With RPBE ΔSCF on r2SCAN+rVV10 geometries, we obtain for a surface Ta atom (bonded to 4 N, and to P of the adsorbate; 0.7 Å below the adsorbate-free surface's top heavy atom; one of 2 alike) beside reacted PCl3 (split into P (on N and Ta) and 3 × Cl (on Ta)) on bare, distorted (100) surface of cubic TaN (adsorbed at an areal density of 0.65/nm²) (remark: its lab check passed, but had no case like this; the thin slab distorts; the surface is metastable, as it has a lower form; the slab is probably too thin, so it may be 0.4 eV off; its calibration, in a metal, may not carry over; other products may be lower) a core-level Ta 4f7/2 binding energy (from the Fermi level, calibrated to one measured line) of 23.35 eV.

With r2SCAN ΔSCF on r2SCAN+rVV10 geometries, we obtain for a surface Ta atom (bonded to 10 Ta, and to Cl of the adsorbate; 0.1 Å above the adsorbate-free surface's top heavy atom; one of 8 alike) beside reacted WCl5 (split into ClW (on Ta) and 4 × Cl (on Ta)) on bare Ta(110) (coverage 0.81 per nm²) (remark: its lab check passed, but had no case like this; other products may be lower) a core-level Ta 4f7/2 binding energy (from the Fermi level, calibrated to one measured line) of 22.06 eV, a core-level Ta 4f7/2 binding-energy shift (relative to the substrate's own line) of 0.49 eV, an initial-state part of the Ta 4f7/2 shift (relative to the substrate's own line) of 0.58 eV and a final-state (screening) part of the Ta 4f7/2 shift (relative to the substrate's own line) of -0.09 eV.